Formula, Case, Theory, Remark, Energy of the transition state relative to the neutral passivated site alone and HCl in the gas [eV], Reaction energy from separated reactants to separated products [eV]
C dangling bond (three Si back bonds) near the interface of SiO₂ with the polar faces of 4H-SiC, "0.8 Å into the 4H-SiC from interface 2, the C face, (000-1), of 4H-SiC against SiO2, total charge 0, reaction: C-H + HCl → C-Cl + H2", RPBE, one path at one site in one model; an end point may not be fully relaxed; not checked against measurements, 7.15, 2.58